Computed values

Crystal	Case	Functional	Remark	Electron work function [eV]
SnGeBi$_{4}$Se$_{8}$	2D form, biaxial strain ε$_{∥}$ = +2%	DFT (r2SCAN)	doubtful	5.91
MoSnS$_{4}$	2D form	DFT (PBE)	-	5.97
ordered AgGaSe0.5S0.5Te	2D sheet	PBEsol+D3(BJ)	doubtful	4.94
VWS2Se2	2D form	DFT (PBEsol)	doubtful	5.76
MgSiS3	sheet	PBEsol+SOC	doubtful	6.89
TeMoO6	sheet	DFT (r2SCAN)	doubtful	9.91
ordered W$_{0.25}$Mo$_{0.75}$Se$_{3}$	2D form	DFT (PBEsol)	-	4.96
SnNbS$_{4}$	2D form, +1.5% in-plane uniaxial strain perpendicular to the shortest lattice vector	DFT (r2SCAN)	-	5.73